{"compound": "LiRh2P2", "space_group": "No. 139", "method": "r2SCAN meta-GGA", "magnetic moment [μB per atom]": 0.00}
{"compound": "KSrCu2P2", "space_group": "P-3m1", "method": "r2SCAN meta-GGA", "density [g/cm³]": 4.03, "energy above competing phases [meV/atom]": 11, "cohesive energy [eV/atom]": 3.55, "states at Fermi level [per eV per atom]": 0.21}
{"compound": "Sr3MgP", "space_group": "No. 221", "method": "r2SCAN meta-GGA", "largest atomic moment [μB]": 0.44, "magnetisation [T]": 0.00, "lead of parallel spins over the best other order [meV per magnetic atom]": -132.8}
{"compound": "LaEu3Pd4", "space_group": "No. 229", "method": "r2SCAN meta-GGA", "mean linear thermal expansion at 300 K in the full quasi-harmonic approximation by r2SCAN [10⁻⁶/K]": 18.8, "share of the positive part of the expansion at 300 K that modes with a negative Grüneisen parameter cancel, by r2SCAN [%]": 3}
{"compound": "LiMg2HgIn2", "space_group": "No. 51", "method": "r²SCAN, for the best-conducting or the mean polarisation", "energy of the lowest plasmon for the best-conducting or the mean polarisation [eV]": 11.01}
{"compound": "RaPb2Cl6", "space_group": "No. 71", "method": "r²SCAN+rVV10", "volume [Å³ per atom]": 30.2}
{"compound": "WSi2P4", "space_group": "No. 194", "method": "r²SCAN+rVV10", "magnetic moment [μB per atom]": 0.00}
{"compound": "Sc3Ni2PtBi3", "space_group": "I-4m2", "method": "r²SCAN+rVV10", "density-of-states mass of the electrons [mₑ]": 3.29, "electron mass in the lightest direction [mₑ]": 0.83, "electron mass in the heaviest direction [mₑ]": 2.54, "electrons' distance to the next band at their edge [eV]": 0.35, "density-of-states mass of the holes [mₑ]": 0.82, "hole mass in the lightest direction [mₑ]": 0.35}
{"compound": "Cs2ScInBr6", "space_group": "Fm-3m", "method": "r²SCAN+rVV10 with independent particles and HSE06's gap, at 589 nm", "birefringence at 589 nm, if that lies below the direct gap": 0.000, "refractive index at 589 nm, if that lies below the direct gap": 2.03}
{"compound": "Rb4(N3)3I", "space_group": "No. 204", "method": "r²SCAN+rVV10", "density [g/cm³]": 3.32, "energy above competing phases [meV/atom]": 13, "cohesive energy [eV/atom]": 3.86}
{"compound": "TiMoB2", "space_group": "No. 26", "method": "DFT (PBE)", "volume [Å³ per atom]": 10.4}
{"compound": "Sr2Pd3P3", "space_group": "No. 71", "method": "r2SCAN meta-GGA", "formation energy [eV per atom]": -1.01}
{"compound": "In2Sn17", "space_group": "No. 5", "method": "r²SCAN+rVV10", "calculated Kane energy of the transition across the least direct gap [eV]": 0.70}
{"compound": "Ca2ThSb2I2", "space_group": "No. 166", "method": "r²SCAN+rVV10", "magnetic moment [μB per atom]": 0.00}
{"compound": "Li2In3", "space_group": "R-3m", "method": "r2SCAN meta-GGA", "magnetic moment [μB per atom]": 0.00}
{"compound": "HfIrGe", "space_group": "No. 189", "method": "r2SCAN meta-GGA", "density [g/cm³]": 14.99, "energy above competing phases [meV/atom]": 9, "cohesive energy [eV/atom]": 6.67, "states at Fermi level [per eV per atom]": 0.52}
{"compound": "Sc2Au", "space_group": "Pnma", "method": "DFT (PBEsol)", "formation energy [eV per atom]": -0.68}
{"compound": "LiMgGa", "space_group": "P3m1", "method": "r2SCAN meta-GGA", "density [g/cm³]": 3.19, "cohesive energy [eV/atom]": 2.24, "states at Fermi level [per eV per atom]": 0.236}
{"compound": "CuCrF6", "space_group": "No. 148", "system": "element: Cu", "method": "r²SCAN+U+V (U and V by linear response)", "largest moment of an atom by r2SCAN+U+V [μB]": 2.37}
{"compound": "BaCa2F6", "space_group": "No. 71", "method": "HSE06, of the electrons alone, at long wavelengths", "birefringence": 0.004, "refractive index": 1.469}
{"compound": "CdGe2O5", "space_group": "No. 2", "method": "r2SCAN meta-GGA", "hole mass in the heaviest direction [mₑ]": 9.87, "holes' distance to the next band at their edge [eV]": 0.38, "electrons' least distance to the next band, among the states near their edge [eV]": 3.36, "holes' least distance to the next band, among the states near their edge [eV]": 0.08}
{"compound": "LiBF4 (lithium tetrafluoroborate)", "space_group": "No. 141", "method": "r²SCAN+rVV10", "energy above competing phases [meV/atom]": 33}
{"compound": "KLi3Se2", "space_group": "No. 12", "method": "DFT (PBEsol)", "remark": "without LO-TO splitting", "highest zone-center phonon [cm⁻¹]": 498}
{"compound": "GeB2O3(OH)2", "space_group": "No. 8", "method": "r2SCAN meta-GGA", "volume [Å³ per atom]": 9.2}